compound  space group  case  functional  remark  average in-plane stress (tensile positive) [GPa]
BeCdSe2  Cm  -2.25% biaxial strain in (010), no Poisson relaxation  PBEsol  -  -3.834
F6NiSr  R-3m  (11-20)-plane biaxial strain: -4.5%  r2SCAN  -  -8.229
MgAgCl3  R-3  +1.5% biaxial strain in the (0001) plane  PBEsol+D3(BJ)  doubtful: it relaxed to a cell whose proportions differ from the given one's by over 8%  1.226
In4N2PSb  P3m1  -3% biaxial strain in the (0001) plane  r2SCAN  -  -3.621
Ba3Lu4O9  R32  +2% biaxial strain in (0001), no Poisson relaxation  PBEsol  -  5.353
TiSnPtS6  R3  +2.4% biaxial strain in the (0001) plane, other dimensions held  rVV10  -  3.165
Mo2S5SeSn  Cm  -3% biaxial strain in (001), no Poisson relaxation  r2SCAN+rVV10  -  -4.221
F8MgSrZn2  Cmmm  (001)-plane biaxial strain: +2.4%  r2SCAN+D4  -  3.381
monoclinic wolframite-type CuO4W  P2/c  (010)-plane biaxial strain: +2%  r2SCAN  not the ground state; doubtful: two programs disagree under PBEsol  3.966
CdGeO4Pb  Pmc2_1  (100)-plane biaxial strain: +1.6%  MACE-MPA-0 (machine-learned potential)  -  2.491
CdIn2O6Zn2  R3m  (11-20)-plane biaxial strain: -3%  r2SCAN  -  -4.855
IrSnTe  P2_1/c  -4.5% biaxial strain in (001), no Poisson relaxation  r2SCAN  -  -17.23
O3-NaCoO2  R-3m  -1% biaxial strain in the (0001) plane  PBEsol  doubtful  -3.863
SnSeTe  P-3m1  +3% biaxial strain in the (0001) plane  LDA  -  1.069
zinc-blende HgSe  F-43m  +2% biaxial strain in the (110) plane  HSE06  -  1.563
Ni3Rh2  Immm  (100)-plane biaxial strain: -1%  r2SCAN  doubtful: two programs disagree under PBEsol  -4.473
ordered SnS0.25Se0.25Te0.5  R3m  (11-20)-plane biaxial strain: +2.4%  PET-OMat-S (machine-learned potential)  -  1.133
B2GaP3  P3m1  (0001)-plane biaxial strain: -1.6%  LDA  doubtful: the k-mesh, or the interpolation on it, may be too coarse  -4.178
AlFeLa2O6  I4/m  (001)-plane biaxial strain: +1.5%  PBEsol  not the ground state  4.243
Ba2Bi3PZn4  C222  (001)-plane biaxial strain: +3%  SOGGA  -  2.420
Mo2SSeTe2  R3m  -2.4% biaxial strain in the (0001) plane  r2SCAN+rVV10  -  -5.109
CdCu2GeS2Se2  Fmm2  -3.6% biaxial strain in (001), no Poisson relaxation  PBEsol  -  -6.915
BiCa  P6_3/mmc  (0001)-plane biaxial strain: -1.6%  HSE06  -  -1.488
ordered PbSe0.5Te0.5  P4/nmm  (001)-plane biaxial strain: +2.4%  SOGGA  -  2.957